Task: estimate the r²SCAN+U result for GaCrCl3 in Cc.
Answer: calculated E_gap 0.90 eV

Task: estimate the DFT-HSE06 result for RaBaTh2O6 in Imm2.
Answer: calculated E_gap 4.99 eV